With r2SCAN+rVV10, we obtain for tetragonal Ba2Sb(101) (I4/mmm) a work function of 2.37 eV.
With r2SCAN, we obtain for cubic NiPd2Zn(301) (Fm-3m) a work function of 4.49 eV.